## gas-phase reaction NbF4(OtBu) → NbF4 + OtBu
a collision-limit estimate on CCSD(T)//PBE0-D3(BJ) results
remark: not checked against measurements
log10 of an upper bound on the high-pressure rate constant in s⁻¹ (200 °C): -25.8
log10 of an upper bound on the high-pressure rate constant in s⁻¹ (300 °C): -17.9
log10 of an upper bound on the high-pressure rate constant in s⁻¹ (400 °C): -12.3

## amorphous Al2O3, reaction Al-O + CH3OH → Al-OCH3 + H-O of one molecule with one Al-O bond, at one 1.72 Å bond picked for a low product, with the attacked Al bonded to 4 O, and the leaving O to 3 Al at angles of 127° and 148° to the bond, before the molecule comes
r²SCAN+rVV10 results
remark: a learned potential made the glass
Bader charge of the attacked Al: 2.48 e
Bader charge of the leaving O: -1.66 e

## zinc-blende gallium arsenide, Al$_\text{Ga}$, zero net charge
r²SCAN results
displacement of Al from the lattice site: 0.00 Å

## surface reaction HCOOH* + Br* ⟶ HCOO* + HBr* on the Mo(110) slab
rev-vdW-DF2 results
remark: this method missed its lab check
activation barrier from the separately adsorbed reactants: 1.44 eV

## surface-bound SiClCH3 on silicon-terminated NbSi2(10-12)
rev-vdW-DF2 results
shortest bond from adsorbate Si to surface Si: 2.35 Å
shortest bond from adsorbate Si to surface Nb: 3.19 Å
C-H bond length within the adsorbate: 1.10 Å
C-Si bond length within the adsorbate: 1.88 Å
Si-Cl bond length within the adsorbate: 2.12 Å

## the reaction cyclo[CH2CH2CH2CH2CH]* → cyclo[CH2CH2CH2CHCH]* + H* on Al-terminated Al3Ti(110)
r²SCAN+rVV10//rev-vdW-DF2 results
remark: not checked against measurements
reaction energy (each species adsorbed separately): 0.36 eV

## Cl-atom loss on electron ionization of gaseous RuCl3 (products: RuCl2⁺ + Cl + 2 e⁻)
PBE0-D3(BJ)//ωB97X-D3(BJ) results
remark: not checked against measurements
thermochemical threshold energy at 0 K: 12.09 eV

## decomposition of surface-bound AlCl$_2$ to surface-bound AlCl and chlorine adatom on Cu(111)
RPBE//rev-vdW-DF2 results
remark: this method puts whole depositions too far uphill
reaction energy (each species adsorbed separately): 0.31 eV

## α-cristobalite SiO$_2$(101) slab with a single-silanol surface coverage of 4.9 per nm², ordered monolayer of the aminosilane C15H36N2Si (O-H* + R-SiMe2(NMe2) → O-SiMe2R* + HNMe2, R = 11-aminoundecyl), coverage 2.45 molecules nm⁻², 2 per surface cell
rev-vdW-DF2 results
remark: this kind of calculation missed its lab check; such tilts were far too large
mean tilt of the tails from the surface normal: 61 degrees

## gaseous Mo(HCOO)Cl4
ωB97M-V//ωB97X-V results
ground-state spin multiplicity: 2

## tantalum [P4$_2$/mnm], Co$_\text{Ta}$, energetically preferred site among the inequivalent ones
r²SCAN results
remark: not checked against measurements
solution energy (against bulk Co): -0.06 eV

## bare Si(001) slab with the (2×1) reconstruction, band of the bend of SiH bonded to two Cl and Ge (the higher in wavenumber of 2 such; one mode per cell) at the reacting site after the step SiH2Cl2(g) → SiHCl2* + H* (at neighbouring atoms of two dimers in one row (bare Ge and bare Ge)), 2.4 nm² per periodic cell
PBEsol results
remark: the product may have lower forms
harmonic wavenumber: 733 cm-1